{"formula": "Si + Ba system (two neutral atoms in free space)", "case": "lowest-energy electronic solution found, vs. two non-interacting atoms", "xc": "scalar-relativistic Hartree-Fock", "remark": "not checked against measurements", "E_int at R = 0.6 Å [eV]": 850.1, "E_int at R = 0.7 Å [eV]": 517.4, "E_int at R = 0.8 Å [eV]": 328.8, "E_int at R = 0.9 Å [eV]": 221.2, "E_int at R = 1 Å [eV]": 155.5, "E_int at R = 1.1 Å [eV]": 111.7}
{"formula": "methylated a-SiO2 slab modeling SiOCH, bearing 2.8 Si-CH3 groups and 1.4 OH groups per nm²", "case": "tricarbonyl(2,3-dimethylbutadiene)ruthenium adsorbed on a full inhibitor layer of (dimethylamino)trimethylsilane (bound by SiMe3(NMe2) + H* → SiC3H9* + C2H7N; 0.7 per nm²), 1.45 nm² surface unit cell", "xc": "transition-state theory on HSE06-D3(BJ)//r²SCAN+rVV10", "remark": "not checked against measurements; one patch of a glass that a learned potential made; the slab may have a lower form; with estimated vibrations", "base-10 logarithm of the rate constant for desorption of the intact molecule in s⁻¹ at 150 °C": 12.0}